MACE-MPA-0 (machine-learned potential) gives iodine on the selenium site (site 3 of 7) in triclinic Nb2W2Se7Te (space group P1) (substituted fraction x = 1/14) (remark: doubtful: it includes the strain energy of another functional's geometry) a substitution energy of 0.87 eV. HSE06 gives aluminum on the tin site (site 2 of 4) in a sheet of HfSn4SSe9 (12.5% Al substitution) (remark: doubtful) a work function of 6.44 eV. HSE06 gives sulfur on the phosphorus site in monoclinic Zn2Sn2PAs3 (space group C2) (substituted fraction x = 1/4) a calculated maximum bandgap in the neighbourhood of the Fermi energy of 0.687 eV and a calculated occupied-unoccupied gap of 0.000 eV. PBEsol+D3 predicts that rhombohedral Ba2SrSi3O9 (space group R-3m) (remark: doubtful: it includes the strain energy of another functional's geometry) has a mixing enthalpy with respect to R-3m BaSiO3 and R-3m SrSiO3 of 12.43 meV per atom. WC gives the (11-20) hexagonal ordered Na0.5Li0.5O surface (space group P63/mmc) (8.2 Å thick layer) an electron affinity (EA) of 1.78 eV. r2SCAN+rVV10 predicts that lanthanum on the strontium site in orthorhombic Sr2CaZn3Sn4 (space group C222) (substituted fraction x = 1/6) has a N(E) within ~0.4 eV of EF of 0.223 states/eV per atom. LDA predicts that iridium on the rhodium site in tetragonal BaRh2P2 (space group I4/mmm) (substituted fraction x = 1/10) (remark: doubtful: it includes the strain energy of another functional's geometry) has a substitution energy of 0.31 eV. PET-OMat-S (machine-learned potential) gives Mn substituting for Ni in Ti2Ni2Zn3 (space group R-3m) (1 in 8) a substitution energy of 1.11 eV. PBEsol predicts that a neutral interstitial chlorine atom in triclinic ZnN6 (space group P1) (28-atom supercell, Zn-rich conditions) has a defect formation enthalpy ΔHf of 1.00 eV. r2SCAN+rVV10 predicts that the (110) surface of Fr2Ni3Te4 (space group Fmmm) (11.4 Å film) has a work function of 3.18 eV. r2SCAN+rVV10 predicts that triclinic Al3Sc6InGa2N12 (space group P-1) (remark: doubtful) has a me* of 0.47 m_0. MS-PBEl gives the (100) monoclinic ordered Si0.5Ge0.5 surface (space group C2) (H-capped slab of thickness 3.5 Å) an electron affinity (EA) of 2.32 eV.